bare RuAl(110), Mg atom (bonded to 2 C, and to 2 Ru and 2 Al of the surface) of intact adsorbed MgCp2, coverage 1.00 per nm² / PBEsol ΔSCF on r²SCAN+rVV10 geometries (remark: its lab check passed, but had no case like this; partly dissociated, with a bond stretched by over 18%; its calibration, in a metal, may not carry over; at best metastable, as a reacted form is lower) / core-level Mg 2p3/2 binding energy (from the Fermi level, calibrated to one measured line) 49.79 eV
hydroxylated (111) surface of MgO with a bridging OH coverage of 13.1 nm⁻², surface Mg atom (bonded to 5 O, and to F of the adsorbate; 1.1 Å below the adsorbate-free surface's top heavy atom; Mg-O 1.99 to 2.16 Å, Mg-adsorbate F 1.96 Å) beside reacted WF6 (split into F5OW (with O from the slab, with no bond to the surface) and F (on Mg)), surface concentration Γ = 1.09 nm⁻² / HSE06 ΔSCF on r²SCAN+rVV10 geometries (remark: its lab check passed, but had no case like this; its calibration, in a metal, may not carry over; other products may be lower) / core-level Mg 2p3/2 binding energy (from the vacuum level of the adsorbate-free surface, calibrated to one measured line) 51.98 eV